First-principles data

formula & space group & case & method & remark & result \\
\hline
Cl-covered Al(100) at a coverage of 0.8 Cl atoms/nm², starting from the clean surface & - & 1.27 nm² surface cell & RPBE//r2SCAN+rVV10 & r2SCAN+rVV10 missed its lab check on level shifts & work function 4.29 eV; change in work function from the unmodified surface 0.05 eV \\
an adlayer of SiH3 on Si-terminated Mo3Si(110) & - & 1.35 nm² cell & rev-vdW-DF2 & at best metastable in rev-vdW-DF2 & work function (8.9 per nm²) 4.69 eV; mean Bader charge per adsorbate (8.9 per nm²) -0.11 e \\
cubic CoSi (cobalt monosilicide) & P2₁3, no. 198 & suspended 0.43 nm diameter [100]-oriented nanowire, wire stoichiometry Co₃Si₃, 6 atoms in the 1D unit cell & RPBE on rescaled r2SCAN geometries & this method missed its lab check on elements' work functions; partly reconstructed from the ideal cut & work function 4.51 eV \\
Ir(111) slab with a CH₃C adsorbate layer & - & surface cell area 1.03 nm² & rev-vdW-DF2 & - & work function (4.8 per nm²) 4.08 eV; mean Bader charge per adsorbate (4.8 per nm²) -0.25 e; work function (5.8 per nm²) 3.91 eV; mean Bader charge per adsorbate (5.8 per nm²) -0.26 e; work function (6.8 per nm²) 3.74 eV; mean Bader charge per adsorbate (6.8 per nm²) -0.26 e \\
bare RuAl(110) & - & 1.00 nm² cell & RPBE//r2SCAN+rVV10 & r2SCAN+rVV10's magnetism here may be an artefact & work function 4.58 eV \\
initially bare Pt(111), after adsorbing 5.0 Br per nm² & - & 0.80 nm² cell & r2SCAN+rVV10 & r2SCAN+rVV10's magnetism here may be an artefact; this method missed its lab check on level shifts & work function 5.23 eV; change in work function from the unmodified surface -0.56 eV \\
tungsten adatoms on the (110) face of tungsten & - & surface cell area 1.14 nm² & rev-vdW-DF2 & at best metastable in rev-vdW-DF2; a forced packing, past saturation & work function (14.9 per nm²) 4.56 eV; mean Bader charge per adsorbate (14.9 per nm²) -0.06 e \\
CH₃O* adlayer on Ni–Si-terminated NiSi(010) (cell axes b < a < c) & - & surface cell area 1.16 nm² & rev-vdW-DF2 & - & work function (0.9 per nm²) 4.70 eV; mean Bader charge per adsorbate (0.9 per nm²) -0.82 e; work function (1.7 per nm²) 4.48 eV; mean Bader charge per adsorbate (1.7 per nm²) -0.81 e; work function (3.5 per nm²) 4.24 eV; mean Bader charge per adsorbate (3.5 per nm²) -0.81 e \\